{"compound": "K4CrAgAs3", "space_group": "P21/m", "method": "r²SCAN+rVV10", "formation energy from the elements [eV atom⁻¹]": -0.45}
{"compound": "CaCu₂O₂", "space_group": "I4₁/amd", "method": "r²SCAN", "net spin moment [μB per atom]": 0.00}